Calculated properties

* amorphous InGaZnO4 of low density (5.53 g/cm³), O atom (bonded to 1 In, 1 Ga and 2 Zn; 2.59 Å from the defect) at an O vacancy holding one H (charge -1; as H on metal; the missing O was bonded to 2 In, 1 Ga and 1 Zn; nearest metals Zn at 1.9 Å, Ga at 2.0 Å, In at 2.6 Å, In at 2.8 Å and Ga at 3.2 Å): r²SCAN (remark: not checked against measurements; a learned potential made the glass; metals trap two of the electrons, and in HSE06 such forms are almost never as stable as charge +1; without the cell's charged background, about 0.2 eV higher per unit of positive charge; with the core hole its sign may differ) initial-state O 1s core-level shift (CLS) from the mean O binding energy in the defect-free film 0.30 eV, O 1s BE shift (initial state only, same atom, defective minus pristine) 0.23 eV